r²SCAN+D4 gives V_In (q = 0) in RbAu4In2 [I4/mcm, tetragonal] (supercell of 28 atoms) a DOS within ~0.4 eV of E_F of 0.301 states/eV per atom.
DFT-r2SCAN predicts that Li4Fe4S4Te3Se [P3m1, trigonal] has a DOS within ~0.4 eV of E_F of 0.585 states/eV per atom.
DFT-r2SCAN gives Fe2HfO4 [Fd-3m, cubic] a DOS within ~0.4 eV of E_F of 0.438 states/eV per atom, a spin polarization near the Fermi level of -99.87 % and a largest on-site spin moment of 3.652 μB.
DFT (LDA) gives NbMo2WSe8 [Pmm2, orthorhombic] a DOS within ~0.4 eV of E_F of 0.279 states/eV per atom and an alloy formation enthalpy from the Pmm2 parent compounds NbMo3Se8 and NbW3Se8 of -0.295 meV atom⁻¹.
DFT-r2SCAN predicts that V_Nb (q = 0) in ordered Ta0.75Nb0.25C [I4/mmm, tetragonal] (supercell of 32 atoms) has a DOS within ~0.4 eV of E_F of 0.298 states/eV per atom.
DFT-PBE gives V_Ni (q = 0) in RuNi2AgAl4 [R-3m, rhombohedral] (supercell of 32 atoms) a DOS within ~0.4 eV of E_F of 0.325 states/eV per atom.
DFT-PBEsol predicts that Zn3BN3 [P4/mmm] has a DOS within ~0.4 eV of E_F of 0.052 states/eV per atom.
DFT-PBE gives Ta2VC3 [P-3m1] a DOS within ~0.4 eV of E_F of 0.422 states/eV per atom.
DFT-PBEsol gives MnIr3Si4 [R3] a DOS within ~0.4 eV of E_F of 0.467 states/eV per atom, a spin polarization near the Fermi level of -39.55 % and a largest on-site spin moment of 1.577 μB.
LAK predicts that Bi_S (next to 3 Mo) in NbMoS4 [P-6m2, hexagonal] (Bi doping level: 6.25%) has a DOS within ~0.4 eV of E_F of 0.457 states/eV per atom.
DFT-PBE gives N_i (q = 0) in TaNb2N3 [P-6m2, hexagonal] (supercell of 24 atoms) (remark: doubtful) a DOS within ~0.4 eV of E_F of 0.209 states/eV per atom.
DFT-PBEsol gives V_Si (q = 0) (next to 2 Hf, 9 Si and 3 Ti) in HfZrTi2Si8 [C222, orthorhombic] (supercell of 36 atoms) a DOS within ~0.4 eV of E_F of 0.425 states/eV per atom.